{"compound": "FePd3Ni4", "space_group": "I4/mmm", "method": "rVV10", "density of states within about 0.2 eV of the Fermi level [states/eV per atom]": 1.019, "spin polarisation near the Fermi level [%]": -63.17, "largest spin moment on one atom [μB]": 3.045, "magnetocrystalline anisotropy (positive for an easy axis) [meV/atom]": -0.038, "magnetocrystalline anisotropy per volume (positive for an easy axis) [MJ/m³]": -0.464, "orbital moment of the most magnetic element [μB]": 0.067}
{"compound": "Co2LaP", "space_group": "Cmmm", "method": "DFT (PBEsol)", "density of states within about 0.2 eV of the Fermi level [states/eV per atom]": 0.741, "spin polarisation near the Fermi level [%]": 14.43, "largest spin moment on one atom [μB]": 0.194}